- H interstitial near the amorphous Y₂O₃/amorphous SiO₂ interface, located 5.6 Å inside the amorphous Y₂O₃ layer from interface 2, coordinated by 1 O + 1 Y at charge +1 and by 4 Y at charge -2: hybrid DFT (HSE06) (remark: one site in one model; one charge is only metastable; the glass itself may hold the carrier; its depth differs with its charge; this method missed its lab check) transition level above valence band of amorphous Y2O3 (-1/-2) 5.39 eV, transition level below conduction band of amorphous Y2O3 (-1/-2) -0.24 eV, transition level above valence band of amorphous SiO2 (-1/-2) 7.06 eV, transition level below conduction band of amorphous SiO2 (-1/-2) 0.41 eV